- InGaSe2 (R3m): LDA lowest optical phonon frequency at Γ (imaginary shown as negative) 77.07 cm⁻¹
- titanium(IV) phosphide (Pnma): PET-OMat-S (machine-learned potential) lowest optical phonon frequency at Γ (imaginary shown as negative) 35.26 cm⁻¹
- Al2InNP2 (I-4m2), under uniaxial strain of -4.5% in the [001] direction: r2SCAN average transverse strain 1.422 %
- S5Se3Sn2WZr (P1): PBEsol (remark: doubtful: the cells may differ in a second way, such as a distortion that only some of them made, so their differences needn't come from the stated change) Γ-point frequency of the computational cell's topmost phonon branch 371.4 cm⁻¹
- lithium azide (I4/mcm): PBEsol mean atomic volume 10.3 Å^3/atom
- CdP2Sb2Si2Zn (C2): SevenNet-l3i5 (machine-learned potential) polycrystalline transverse sound velocity 2.188 km/s, Debye temperature derived from elastic moduli 251.3 K
- AgIrTi4 (P4/mmm), under an applied pressure of 4 GPa: r2SCAN (remark: without LO-TO splitting) highest optical phonon frequency at Γ 357 cm⁻¹
- Ba3In2O6 (I4/mmm), under uniaxial strain of +2% in the [110] direction: r2SCAN (remark: without LO-TO splitting) highest optical phonon frequency at Γ 572 cm⁻¹